Calculated properties

compound, system, method, remark, thermochemical reaction threshold ΔE(0 K) [eV]
gas-phase dissociative electron attachment e⁻ + Me2S2 → CH3SSCH2⁻ + H, parent molecule: dimethyl disulfide, B2GP-PLYP-D3(BJ)//ωB97X-D3(BJ), not checked against measurements, 2.41
the gas-phase dissociative ionization e⁻ + Al(dmae) → Al⁺ + dmae + 2 e⁻, dmae: 2-dimethylaminoethoxo, ωB97M-V//ωB97X-D3(BJ), "not checked against measurements; unsure, as CCSD(T) disagrees", 10.98
gas-phase dissociative ionization e⁻ + SiCl2(NMe3) → SiCl2 + NMe3⁺ + 2 e⁻, -, ωB97M-V//ωB97X-D3(BJ), not checked against measurements, 8.88
dissociative ionization of gaseous Rh(CO)3(NO) by electron impact to give Rh(CO)2(NO) + CO⁺ + 2 e⁻, -, r2SCAN-D4//ωB97X-D3(BJ), not checked against measurements, 15.04